DFT results

PBE run on Al5PAs2Sb2 (space group #8), Sn_Sb (site 1 of 2), 1 in 6 finished: lattice constant a = 13.83 Å, lattice constant b = 4.092 Å, lattice constant c = 10.26 Å, mean distance from the doped site to its 4 nearest neighbours = 2.659 Å, change in volume per atom = 0.026 %
PBE run on LaIrNiAs2 (space group #67), Co_Ni, 1 in 6 finished: lattice constant a = 6.143 Å, lattice constant b = 6.161 Å, lattice constant c = 9.747 Å, mean distance from the doped site to its 4 nearest neighbours = 2.467 Å, change in volume per atom = -0.042 %
LDA run on digallium trisulfide (space group #44) finished: lattice constant a = 3.627 Å, lattice constant b = 10.91 Å, lattice constant c = 5.202 Å, density = 3.801 g/cm³, mean distance to the nearest neighbour = 2.251 Å, shortest distance between two atoms = 2.212 Å; vs experiment: Ga2S3 (β): density 3.63 g/cm³ (300 K)
r²SCAN run on Y2CH2 (space group P-3m1), N substituting for C, 1 in 6 finished: lattice constant a = 3.642 Å, lattice constant c = 5.979 Å, mean distance from the doped site to its 6 nearest neighbours = 2.497 Å, change in volume per atom = -1.616 %
PBEsol run on TeSe5 (space group P1), Bi substituting for Se (site 3 of 5), 1 in 25 finished: lattice constant a = 4.111 Å, lattice constant b = 6.677 Å, lattice constant c = 6.720 Å, change in volume per atom = 1.085 %
PBE run on GeSiN2O (space group Cm) finished: lattice constant a = 5.688 Å, lattice constant b = 9.200 Å, lattice constant c = 5.047 Å
PBEsol run on ordered InSb0.5As0.5 (space group #115), Al_In, 1 in 16 finished: lattice constant a = 4.435 Å, lattice constant c = 6.300 Å, mean distance from the doped site to its 4 nearest neighbours = 2.587 Å, change in volume per atom = -1.215 %
r²SCAN run on KHgAs (space group P63/mmc), Al substituting for Hg, 1 in 8 finished: lattice constant a = 4.553 Å, lattice constant c = 9.954 Å, mean distance from the doped site to its 3 nearest neighbours = 2.463 Å, change in volume per atom = -0.317 %
PBE+D3(BJ) run on TiSnS2Se2 (space group #156) finished: lattice constant a = 3.588 Å, lattice constant c = 11.84 Å
PBEsol run on NaLiNb2O6 (space group #146), Cl_O (site 1 of 2), 1 in 24 finished: lattice constant a = 5.318 Å, lattice constant c = 15.15 Å, mean distance from the doped site to its nearest neighbour = 2.373 Å, change in volume per atom = 3.623 %
PBEsol run on TiMoN (space group #15), S_N, 1 in 10 finished: lattice constant a = 6.012 Å, lattice constant b = 8.040 Å, lattice constant c = 4.200 Å, mean distance from the doped site to its 6 nearest neighbours = 2.284 Å, change in volume per atom = 2.677 %
PBE+D3(BJ) run on ordered Hf0.2Ti0.8Se2 (space group #164) finished: lattice constant a = 3.534 Å, lattice constant c = 29.41 Å